Compound  System  Theory  Largest C-Ru-Cl angle [degrees]
gaseous RuCl(CO)4⁺  singlet, cation of: tetracarbonylchlororuthenium  ωB97X-D3(BJ)  163